DFT results

Crystal & Symmetry & System & Functional & Substitution energy [eV] \\
\hline
hexagonal ZrNb$_2$N$_3$ & P-6m2 & S atom occupying a N lattice site (site 1 of 3), 1/24 substitution & PBEsol & 3.0 \\